First-principles data

## amorphous Te-Si-Ge (23 at.% Si and 5 at.% Ge, balance Te)
r²SCAN with HSE06's shift results
remark: a learned potential made the glass
refractive index n at λ = 1550 nm: 3.291

## amorphous C:H (19 at.% H, mass density 3.156 g cm⁻³)
r²SCAN+rVV10 results
remark: a learned potential made the glass
elastic modulus: 780 GPa
⟨CN⟩: 3.87
mean bond distance: 1.508 angstrom
formation energy relative to the pure elements: 0.489 eV atom⁻¹
pressure (p): 34 GPa

## amorphous titanium aluminum tantalum oxide (Ti0.41Al0.3Ta0.29O1.995)
r²SCAN with HSE06's shift results
remark: a learned potential made the glass
computed optical band gap Eg from the Tauc plot: 4.24 eV
refractive index n at λ = 633 nm: 2.114

## amorphous zinc gallium tungsten oxide (Zn0.68Ga0.23W0.09O1.295)
r²SCAN results
remark: a learned potential made the glass
static k value: 13.5